Simulation summary

[DFT (PBE)] Ca3Hg2 (No. 127): volume = 30.9 Å³ per atom